Computed values

formula  space group  system  functional  remark  electron effective mass [m_e]  measured
KScTe2  P63/mmc  -  HSE06 hybrid DFT  -  0.59  -
Be2ZnS3  Cc  -  optB86b-vdW  -  0.40  -
Cd4ZnS5  R3m  -  DFT (PBEsol)  -  0.12  -
ordered Ga0.5Al0.5P0.25As0.75  P3m1  -  HSE06 hybrid DFT  doubtful  0.32  -
CdPbSe2  P6_3mc  uniaxial [11-20] strain of -1.5%  r2SCAN meta-GGA  doubtful  0.29  -
C6H12N2O8  P-1  at 4 gigapascals  rVV10  doubtful  4.27  -
Mg2AlBiO6  R3  +1.6% biaxial strain in the (0001) plane, other dimensions held  HSE06 hybrid DFT  -  0.41  -
InS  Pnnm  -  HSE06 hybrid DFT  -  0.45  electron mass 0.4 m_e (orthorhombic)
B2S2O9  C2  +0.5% biaxial strain in the (001) plane  HSE06+D3  -  0.60  -
ordered Cd0.25Hg0.25Zn0.5Te  Pm  -1.2% (001) biaxial strain  HSE06 hybrid DFT  -  0.09  -
BiAs7S12  Pm  on the lattice of BiAs7Se12  r2SCAN+D3(BJ)  -  0.39  -
MgSnPb3Te5  R3m  uniaxial [11-20] strain of -3%  vdW-DF2  -  0.22  -
SbOBr  P4/nmm  -  OFR2  -  0.36  -
C6Br6  P21/c  -1.5% biaxial strain in the (100) plane  r2SCAN+D3(BJ)  -  0.63  -
PbI2  -  two-dimensional structure, strained -1% along both in-plane axes  DFT-LDA  -  0.23  -
HgYCsSe3  Cmcm  -  DFT (PBEsol)  -  0.21  -
ordered Hg0.25Cd0.75Se0.5Te0.5  P3m1  -  HSE06 hybrid DFT  -  0.07  -
BeP2  P21/c  -0.5% biaxial strain in the (010) plane  r2SCAN meta-GGA  doubtful  0.44  -
CuNCO  P2_1/m  +1.5% (001) biaxial strain  HSE06+D3  -  2.54  -
Hg2Pb2MgTe5  Imm2  -  DFT (PBEsol)  doubtful  0.40  -
PdCaO3  P6_3/mmc  -  r2SCAN meta-GGA  -  0.92  -
BaAl2ZrO6  R32  -  r2SCAN meta-GGA  -  1.59  -
Sc2SSeTe  Pm  -  r2SCAN+D3(BJ)  -  0.44  -
ZnGaF5  Immm  -3% uniaxial strain along [100]  r2SCAN meta-GGA  -  0.45  -